First-principles data

An oxygen self-interstitial (O<sub>i</sub>) in ordered Ba<sub>0.5</sub>Sr<sub>0.5</sub>O (R-3m, rhombohedral) (defect formation energy minimized over growth conditions) was studied in r²SCAN with HSE06 band edges, where its formation energy with Fermi level in mid gap equals 1.16 eV.
A copper-on-beryllium substitution (CuBe) in LiBeN (P2<sub>1</sub>/c, monoclinic) was studied in r²SCAN with HSE06 band edges, where its emission width at 300 K (hole capture at charge -1) equals 0.58 eV.
Within r²SCAN+rVV10 with HSE06 band edges, a nitrogen-on-tellurium substitution (NTe) in BiSbTe<sub>3</sub> (R3m, rhombohedral) (crystallographic site 3a located at 0, 0, 0.82) is found to have a transition level above valence band (0/-1) of 0.00 eV and a transition level below conduction band (0/-1) of 0.64 eV.
Within r2SCAN, the (0001) face of CaCu5-type YNi<sub>5</sub> (YNi<sub>2</sub> termination above 3 Ni) is found to have a work function of 4.28 eV.
Within r²SCAN+U, the (0 2 1) face of Ba<sub>3</sub>MnSb<sub>2</sub>O<sub>9</sub> (C2/c, monoclinic) (BaO termination above half a plane of Mn and Ba<sub>2</sub>O<sub>6</sub>) is found to have an outer atoms move out from slab middle (O) of 0.06 Å and an outer atoms move out from slab middle (Ba) of -0.27 Å.
F on O's site next to S on O's site in monoclinic HfO2 (P21/c) was studied in HSE06 (remark: a level of F_O–S_O may be missing), where its metastable transition level above valence band (+4/+3) equals 0.54 eV, its metastable transition level below conduction band (+4/+3) equals 5.15 eV, its metastable transition level above valence band (+3/+2) equals 2.29 eV, its metastable transition level below conduction band (+3/+2) equals 3.39 eV, its metastable transition level above valence band (+2/+1) equals 1.35 eV and its metastable transition level below conduction band (+2/+1) equals 4.34 eV.
Within HSE06, boron hopping between interstitial positions in C (diamond-cubic, 1+ charge state) (remark: In earlier runs, with the minimum in another orientation, r2SCAN's value in the smaller cell differed from the larger cell's by 0.24 eV) is found to have a migration barrier (in all three dimensions) of 0.57 eV.
The (110) surface of ZnSnSbAs (Cc) (ending in half a plane of Sb over Zn, from the bulk band edges) was studied in r²SCAN+rVV10, where its electron affinity equals 4.29 eV.
A fluorine-on-oxygen substitution (FO) in α-Sr<sub>3</sub>(PO<sub>4</sub>)<sub>2</sub> (Wyckoff site 6c, atomic coordinates 0, 0, 0.33) was studied in DD-RSH-CAM (remark: further charges may be stable), where its transition level above valence band (+1/-1) equals 6.62 eV and its transition level below conduction band (+1/-1) equals 2.96 eV.
Within r2SCAN, a random substitutional alloy of InN<sub>0.979</sub>As<sub>0.021</sub> (P6<sub>3</sub>mc, hexagonal) is found to have a mixing energy of 16.4 meV/atom, an interaction parameter of 1.613 eV per shared site, a density of 6.84 g/cm³ and a volume above Vegard's law of -0.1 %.
Within r²SCAN+rVV10 with HSE06 band edges, Se on Zn's site in MgZnSe2 (Pna21) (in the growth that favours it most) is found to have a formation energy with Fermi level in mid gap of 1.75 eV.
Within r²SCAN+rVV10 with HSE06 band edges, a missing sulfur atom (VS) in BiPS<sub>4</sub> (Ibca, orthorhombic) (16f site at (0.1, 0.11, 0.5)) (remark: further charges may be stable) is found to have a transition level above valence band (+2/0) of 1.24 eV and a transition level below conduction band (+2/0) of 1.04 eV.
Within r²SCAN+rVV10, ordered Mg<sub>0.125</sub>Cd<sub>0.875</sub>Te (F-43m, cubic) is found to have an energy of formation of -0.58 eV/atom.
Within r²SCAN+U+rVV10, Mn3FeO8 (R-3m) is found to have a nearest neighbours (Fe–O) of 1.89 Å and a nearest neighbours (Mn–O) of 1.90 Å.
Within r2SCAN, B on Ge's site next to P on Ge's site in zinc-blende SiGe (F-43m) (an ordered alloy) is found to have a lowest energy found relative to the nearest pair (charge 0, 5.55 Å apart) of 0.04 eV.
Ir<sub>2</sub>Al<sub>9</sub> (P2<sub>1</sub>/c, monoclinic) was studied in r2SCAN, where its nearest neighbours (Ir–Al) equals 2.46 Å.